Compound	System	Functional	Remark	log10(k$_d$/s⁻¹) for desorption at 200 °C	log10(k$_d$/s⁻¹) for desorption at 300 °C	log10(k$_d$/s⁻¹) for desorption at 400 °C
AlH2(dmap) adsorbed on Al/Cu-terminated θ-CuAl2(101)	dmap: 1-dimethylamino-2-propoxide	detailed balance with unit sticking on RPBE//rev-vdW-DF2	the same calculation in rev-vdW-DF2 missed its lab check on binding energies; a bond is so stretched that an adsorbate may be little more than its pieces	12.2	13.2	13.9